Simulation summary

Compound, Symmetry, Theory, Result
Pd3Ag2Au, #11, r²SCAN, "CIE L* 80; a* value 1; CIELAB b* (+ yellow, − blue) 5; C* (CIELAB color) 5"
Rb2KTl3Cl6, #12, r2SCAN+rVV10, nearest-neighbour K–Cl distance 3.10 angstrom; nearest-neighbour Tl–Cl distance 3.15 angstrom; nearest-neighbour Rb–Cl distance 3.22 angstrom
CaAuF6, #2, r²SCAN, atomic volume 14.1 A^3/atom
Y2RuSi2, P4/mbm, r²SCAN, Y 4d partial density of states at the Fermi level per eV per Y atom 0.50; Ru 4d partial density of states at the Fermi level per eV per Ru atom 0.76; Si 3p partial density of states at the Fermi level per eV per Si atom 0.14
Tl3IBrF, #11, r2SCAN+rVV10, Br quadrupolar coupling constant CQ (absolute value) 16.1 MHz; highest NQR transition frequency for Br 9.07 MHz; electric field gradient Vzz at F 1.66 ×10²¹ V/m²; F-site field-gradient asymmetry parameter 0.42
AuZn, #198, r²SCAN, real part ε1 of the complex permittivity for 633 nm light -18; absorptive part ε2 of the complex permittivity for 633 nm light 23
SrLaRh2N2, #115, r²SCAN, ⟨q_Bader⟩(Sr) 1.44 e; ⟨q_Bader⟩(La) 1.73 e; ⟨q_Bader⟩(Rh) -0.23 e; ⟨q_Bader⟩(N) -1.36 e
Hf2NiSi2, #12, r²SCAN, ⟨V_Bader⟩(Hf) 14.2 Å³; ⟨V_Bader⟩(Ni) 14.0 Å³; ⟨V_Bader⟩(Si) 17.4 Å³